PET-MAD-S 1.6 (machine-learned potential) gives full-Heusler LiPd<sub>2</sub>Ge(1 1 0) surface (thickness t = 4.2 Å) a specific surface energy of 0.86 J/m².
DFT-r2SCAN predicts that YRu<sub>3</sub>AlSi in P-6m2 has a density of states N(E) averaged over approximately E<sub>F</sub> ± 0.4 eV of 0.859 states/eV per atom.
PBE+D3(BJ) predicts that Ga<sub>6</sub>TeSe<sub>3</sub>S<sub>2</sub> in Cm has a calculated minimum direct energy gap of 0.888 eV.
DFT-r2SCAN predicts that ε-TiO(10-10) surface (thickness t = 15.6 Å) (remark: doubtful: it includes the strain energy of another functional's geometry) has a specific surface energy of 2.22 J/m².